r2SCAN+D3(BJ)-ATM run on ordered Zr₀.₅Ti₀.₅Nb₂Cd [P4̄m2], SL with (m, n) = (1, 1) finished: E_f = 0.1 eV atom⁻¹
HSE06 run on MoPdNi₂Ge₂ [P4mm] (remark: doubtful: it includes the strain energy of another functional's geometry) finished: E_f = -0.3 eV atom⁻¹
r2SCAN run on Co2ZrSiGe [Cmme], 2 + 2 superlattice finished: E_f = -0.6 eV atom⁻¹
LDA run on VMo2Si3C6 [P3m1] (remark: doubtful: it includes the strain energy of another functional's geometry) finished: E_f = 0.2 eV atom⁻¹